DFT-HSE06 predicts that Sb substituting for Ge in β-MoGe2 (I4/mmm) (1 in 18) has a DOS within ~0.4 eV of EF of 0.156 states/eV per atom.

DFT-r2SCAN gives a neutral Zn_Ta center (site 2 of 2) in tetragonal Ta4Ir5Zn (P4/mmm, no. 123) (40-atom simulation cell) a DOS within ~0.4 eV of EF of 0.603 states/eV per atom.

DFT-HSE06 predicts that monoclinic Pt6PdNi8 (C2/m, no. 12) (remark: doubtful: the cells may be in different spin or electronic states, so their differences needn't come from the stated change) has a DOS within ~0.4 eV of EF of 0.361 states/eV per atom, a near-EF spin polarization of -33.33 % and a maximum spin magnetic moment on a single atom of 1.283 Bohr magnetons.

DFT-r2SCAN predicts that W substituting for V (site 1 of 2) in Ta2NbV2N5 (P3m1) (1 in 8) has a DOS within ~0.4 eV of EF of 0.106 states/eV per atom.

DFT-PBEsol gives a neutral V_Ru center in tetragonal RuPt2CuAl2 (P-4m2, no. 115) (24-atom simulation cell) a DOS within ~0.4 eV of EF of 0.715 states/eV per atom.

DFT-PBEsol predicts that a Zn_Mg center in tetragonal Mg2LaInSi (I4mm, no. 107) (site fraction 1/10) has a DOS within ~0.4 eV of EF of 0.483 states/eV per atom.

rev-vdW-DF2 gives a Hg_Al center (next to 3 Ir, 2 Ni and 3 Rh) in trigonal IrRhNiAl3 (P3m1, no. 156) (site fraction 1/18) a DOS within ~0.4 eV of EF of 0.496 states/eV per atom.

OFR2 predicts that a neutral Ti-on-Sn antisite in Ti4AlSnC2 (P-6m2) (32-atom cell) has a DOS within ~0.4 eV of EF of 0.544 states/eV per atom.

DFT-r2SCAN gives tetragonal Pd4Co3NiGe4 (I-42m, no. 121) a DOS within ~0.4 eV of EF of 0.560 states/eV per atom, a near-EF spin polarization of -54.84 %, a maximum spin magnetic moment on a single atom of 1.268 Bohr magnetons and an E_mix (ref. PdNiGe and PdCoGe, both P4/nmm) of 2.539 meV per atom.

BEEF-vdW predicts that a Ni_Pt center in cubic IrPtGe (F-43m, no. 216) (site fraction 1/8) has a DOS within ~0.4 eV of EF of 0.384 states/eV per atom.

DFT-HSE06 predicts that an Ag_Cu center (next to 4 Cu, 4 Mg and 4 Pd) in orthorhombic Mg2Pd3Cu3 (Pmmm, no. 47) (site fraction 1/12) has a DOS within ~0.4 eV of EF of 0.180 states/eV per atom.

DFT-PBEsol gives TaNb7C4 (Cm) (middle pair) a DOS within ~0.4 eV of EF of 0.459 states/eV per atom.

rVV10 gives a neutral V_Bi center in rhombohedral Ge2BiGaTe5 (R3m, no. 160) (36-atom simulation cell) (remark: doubtful) a DOS within ~0.4 eV of EF of 0.531 states/eV per atom.

DFT-HSE06 predicts that a Cu_Ag center in cubic TaCo4Ag (F-43m, no. 216) (site fraction 1/4) (remark: doubtful: the cells may be in different spin or electronic states, so their differences needn't come from the stated change) has a DOS within ~0.4 eV of EF of 0.361 states/eV per atom, a near-EF spin polarization of -18.02 %, a net spin magnetic moment per cell of 24.1 Bohr magnetons and a maximum spin magnetic moment on a single atom of 1.982 Bohr magnetons.

SCAN+rVV10 predicts that a neutral V_Hf center in cubic HfTiFeIr (F-43m, no. 216) (32-atom simulation cell) (remark: doubtful) has a DOS within ~0.4 eV of EF of 0.493 states/eV per atom, a near-EF spin polarization of 19.07 % and a maximum spin magnetic moment on a single atom of 1.676 Bohr magnetons.

rev-vdW-DF2 predicts that Tl substituting for Al in SrInAlGe2 (P3m1) (1 in 9) has a DOS within ~0.4 eV of EF of 0.157 states/eV per atom.